* Si(111) with adsorbed H covering the rest of the surface, band of the Si-Si stretch of SiH3 bonded to Si (mixed with the motion of the slab's own bonds; one mode per cell) at the reacting site after the step SiH4(g) → SiH3* + H* (at two neighbouring top atoms (bare Si and bare Si)), slab model with a cell area of 1.2 nm²: rev-vdW-DF2 (remark: not checked against measurements; the product may have lower forms) IR intensity per cell from the dynamic dipole normal to the surface 0.1 km/mol
* α-cristobalite SiO2(101) with 4.9 single silanols per nm², band of the bend of OH bonded to Si (mixed with the Si-O stretch of OH bonded to Si; 3 modes per cell) at the reacting site after the step O-H* + HfBr4 → O-HfBr3* + HBr, 1.6 nm² cell: rev-vdW-DF2 (remark: not checked against measurements; the product may have lower forms; less sure, as it couples to atoms that were held) IR intensity per cell from the dynamic dipole normal to the surface 110 km/mol